First-principles data

We ran r²SCAN+rVV10 with HSE06 band edges on the Cr₂O₃(011̄2) (R3̄c)/Fe₂O₃(011̄2) (R3̄c) interface, fit 2 and found that its valence band offset (Cr₂O₃ relative to Fe₂O₃) is -0.180 eV and its conduction band offset (Cr₂O₃ relative to Fe₂O₃) is 0.921 eV.

When F-43m CdSe(110) on R-3m RbLuO2(0001), fit 2 is calculated with r²SCAN+rVV10 with HSE06 band edges, the valence band offset (CdSe relative to RbLuO₂) is -1.16 eV and the conduction band offset (CdSe relative to RbLuO₂) is -4.94 eV.

We ran r²SCAN+rVV10 with HSE06 band edges on the InGaO₃(0001) (P6₃/mmc)/CaS(100) (Fm3̄m) interface and found that its valence band offset (InGaO₃ relative to CaS) is -1.98 eV and its conduction band offset (InGaO₃ relative to CaS) is -2.08 eV.

When the GaP(110) (F4̄3m)/HfO₂(010) (Pbca) interface is calculated with r²SCAN+rVV10 with HSE06 band edges, the valence band offset (GaP relative to HfO₂) is 3.49 eV and the conduction band offset (GaP relative to HfO₂) is -0.309 eV.

When Cmc21 Bi2SiO5(110) on F-43m GaN(110) is calculated with r²SCAN+rVV10 with HSE06 band edges, the valence band offset (Bi₂SiO₅ relative to GaN) is -0.991 eV and the conduction band offset (Bi₂SiO₅ relative to GaN) is -0.257 eV.

When the SrTe(100) (Fm3̄m)/4H SiC(112̄0) interface is calculated with r²SCAN+rVV10 with HSE06 band edges, the valence band offset (SrTe relative to SiC) is 0.953 eV and the conduction band offset (SrTe relative to SiC) is 0.00897 eV.

When the Ca₃PN(110) (Pm3̄m)/SnTe(110) (Fm3̄m) interface is calculated with r²SCAN+rVV10 with HSE06 band edges, the valence band offset (Ca₃PN relative to SnTe) is 0.393 eV and the conduction band offset (Ca₃PN relative to SnTe) is 1.76 eV.

When I4/mcm KN3(101) on P42/mnm TiO2(100) is calculated with r²SCAN+rVV10 with HSE06 band edges, the valence band offset (KN₃ relative to TiO₂) is 1.02 eV and the conduction band offset (KN₃ relative to TiO₂) is 3.17 eV.

We ran r²SCAN+rVV10 with HSE06 band edges on the BeO(101̄0) (P6₃mc)/P(010) (Cmce) interface and found that its valence band offset (BeO relative to P) is -4.14 eV and its conduction band offset (BeO relative to P) is 5.06 eV.

When the CdGeAs₂(110) (I4̄2d)/NaF(100) (Fm3̄m) interface is calculated with r²SCAN+rVV10 with HSE06 band edges, the valence band offset (CdGeAs₂ relative to NaF) is 4.33 eV and the conduction band offset (CdGeAs₂ relative to NaF) is -4.06 eV.

We ran r²SCAN+rVV10 with HSE06 band edges on the CaO(100) (Fm3̄m)/Li₂O(111) (Fm3̄m) interface and found that its valence band offset (CaO relative to Li₂O) is 0.338 eV and its conduction band offset (CaO relative to Li₂O) is -1.02 eV.

When the ScN(100) (Fm3̄m)/CsHgF₃(100) (Pm3̄m) interface is calculated with r²SCAN+rVV10 with HSE06 band edges, the valence band offset (ScN relative to CsHgF₃) is 2.08 eV and the conduction band offset (ScN relative to CsHgF₃) is 0.670 eV.

When the NaO(101̄0) (P6̄2m)/La₂Zr₂O₇(110) (Fd3̄m) interface is calculated with r²SCAN+rVV10 with HSE06 band edges, the valence band offset (NaO relative to La₂Zr₂O₇) is 0.391 eV and the conduction band offset (NaO relative to La₂Zr₂O₇) is -1.18 eV.

We ran r²SCAN+rVV10 with HSE06 band edges on the CdS(110) (F4̄3m)/SiO₂(011̄1) (P3₂21) interface and found that its valence band offset (CdS relative to SiO₂) is 2.56 eV and its conduction band offset (CdS relative to SiO₂) is -3.19 eV.

We ran r²SCAN+rVV10 with HSE06 band edges on the Na₂O(111) (Fm3̄m)/Si(111) (Fd3̄m) interface and found that its valence band offset (Na₂O relative to Si) is -0.497 eV and its conduction band offset (Na₂O relative to Si) is 1.98 eV.

When the PbTiO₃(100) (P4mm)/CdSe(110) (F4̄3m) interface is calculated with r²SCAN+rVV10 with HSE06 band edges, the valence band offset (PbTiO₃ relative to CdSe) is -1.01 eV and the conduction band offset (PbTiO₃ relative to CdSe) is 0.462 eV.

We ran r²SCAN+rVV10 with HSE06 band edges on the MgS(100) (Fm3̄m)/CaMoO₄(001) (I4₁/a) interface and found that its valence band offset (MgS relative to CaMoO₄) is 2.65 eV and its conduction band offset (MgS relative to CaMoO₄) is 1.67 eV.

When the BeTe(110) (F4̄3m)/BN(0001) (P6₃/mmc) interface is calculated with r²SCAN+rVV10 with HSE06 band edges, the valence band offset (BeTe relative to BN) is 1.43 eV and the conduction band offset (BeTe relative to BN) is -1.70 eV.

When the CaCl₂(010) (Pnnm)/Cu₂O(110) (Pn3̄m) interface is calculated with r²SCAN+rVV10 with HSE06 band edges, the valence band offset (CaCl₂ relative to Cu₂O) is -2.12 eV and the conduction band offset (CaCl₂ relative to Cu₂O) is 2.97 eV.

We ran r²SCAN+rVV10 with HSE06 band edges on Pnma Ca2SiO4(010) on Pbcn CaNb2O6(100) and found that its valence band offset (Ca₂SiO₄ relative to CaNb₂O₆) is -0.459 eV and its conduction band offset (Ca₂SiO₄ relative to CaNb₂O₆) is 0.186 eV.

When Aea2 Si2CN4(100) on P63mc MgTe(10-10) is calculated with r²SCAN+rVV10 with HSE06 band edges, the valence band offset (Si₂CN₄ relative to MgTe) is -2.29 eV and the conduction band offset (Si₂CN₄ relative to MgTe) is 0.368 eV.

When the Ta₂O₅(110) (C2/c)/Si(100) (Fd3̄m) interface is calculated with r²SCAN+rVV10 with HSE06 band edges, the valence band offset (Ta₂O₅ relative to Si) is -3.24 eV and the conduction band offset (Ta₂O₅ relative to Si) is 0.335 eV. When the interface of Si with Ta2O5 is measured, the valence band offset is 3.25 eV (Si's edge is the higher, film, XPS) and the conduction band offset is 0.3 eV (Ta2O5's edge is the higher, derived from valence band offset and gap, photoemission).

When the Rb₂Se₃(110) (Cmc2₁)/Ag₂BaGeS₄(100) (I4̄2m) interface is calculated with r²SCAN+rVV10 with HSE06 band edges, the valence band offset (Rb₂Se₃ relative to Ag₂BaGeS₄) is -0.240 eV and the conduction band offset (Rb₂Se₃ relative to Ag₂BaGeS₄) is -0.323 eV.

We ran r²SCAN+rVV10 with HSE06 band edges on the VS₄(111̄) (C2/c)/BaAgSb(112̄0) (P6₃/mmc) interface and found that its valence band offset (VS₄ relative to BaAgSb) is -0.943 eV and its conduction band offset (VS₄ relative to BaAgSb) is 0.261 eV.

We ran r²SCAN+rVV10 with HSE06 band edges on the Bi₂GeTe₄(0001) (R3̄m)/NaMgAs(001) (P4/nmm) interface and found that its valence band offset (Bi₂GeTe₄ relative to NaMgAs) is -0.801 eV and its conduction band offset (Bi₂GeTe₄ relative to NaMgAs) is -2.21 eV.

We ran r²SCAN+rVV10 with HSE06 band edges on the HfO₂(100) (Pca2₁)/InTaO₄(010) (P2/c) interface and found that its valence band offset (HfO₂ relative to InTaO₄) is 0.0684 eV and its conduction band offset (HfO₂ relative to InTaO₄) is 0.750 eV.

When the Sr₄As₂O(101) (I4/mmm)/SnO₂(101) (P4₂/mnm) interface, fit 2 is calculated with r²SCAN+rVV10 with HSE06 band edges, the valence band offset (Sr₄As₂O relative to SnO₂) is 2.83 eV and the conduction band offset (Sr₄As₂O relative to SnO₂) is 1.73 eV.

When F-43m BN(110) on Immm Na2PtO2(001) is calculated with r²SCAN+rVV10 with HSE06 band edges, the valence band offset (BN relative to Na₂PtO₂) is -3.42 eV and the conduction band offset (BN relative to Na₂PtO₂) is -0.815 eV.

We ran r²SCAN+rVV10 with HSE06 band edges on P63/mmc MoTe2(0001) on R-3m CaCN2(11-20) and found that its valence band offset (MoTe₂ relative to CaCN₂) is 0.208 eV and its conduction band offset (MoTe₂ relative to CaCN₂) is -3.44 eV.

We ran r²SCAN+rVV10 with HSE06 band edges on Fddd Sc2S3(001) on P42/mnm GeO2(100) and found that its valence band offset (Sc₂S₃ relative to GeO₂) is 2.89 eV and its conduction band offset (Sc₂S₃ relative to GeO₂) is 1.07 eV.

When Fd-3m Ag2MoO4(110) on P-4m2 InGaSb2(100) [zincblende (110)] is calculated with r²SCAN+rVV10 with HSE06 band edges, the valence band offset (Ag₂MoO₄ relative to InGaSb₂) is -2.15 eV and the conduction band offset (Ag₂MoO₄ relative to InGaSb₂) is 1.23 eV.

We ran r²SCAN+rVV10 with HSE06 band edges on Fd-3m Si(110) on P-4m2 AlInP2(100) [zincblende (110)], fit 3 and found that its valence band offset (Si relative to AlInP₂) is 0.471 eV and its conduction band offset (Si relative to AlInP₂) is -0.600 eV.